First-principles data

[r2SCAN+U] KVWCl6 (P3): calculated band gap = 3.20 eV
[r2SCANh] CsNaMoO4 (Pc): volume = 22.9 Å³ per atom